First-principles data

Formula  Space group  System  Functional  Result
Ac2O2BrCl  P4mm  -  r2SCAN meta-GGA  average high-frequency dielectric constant 3.904; directionally averaged long-wavelength refractive index 1.976; birefringence n$_{∥}$ − n$_{⊥}$ relative to the optic axis -0.038
Pt2BiSe3  R-3m  Sn substituting for Bi, 1 in 4  r2SCAN meta-GGA  mean density of states in a window of roughly ±0.4 eV centred on E$_{F}$ 0.412 states/eV per atom
TaNiSi  R$\bar{3}$m, rhombohedral  -  r²SCAN-L  mean density of states in a window of roughly ±0.4 eV centred on E$_{F}$ 0.538 states/eV per atom
Sr$_{2}$CaGa$_{2}$Ge$_{2}$  Immm, orthorhombic  (010) surface, 4.6 Å slab  DFT (PBEsol)  mean density of states in a window of roughly ±0.2 eV centred on E$_{F}$ 0.936 states/eV per atom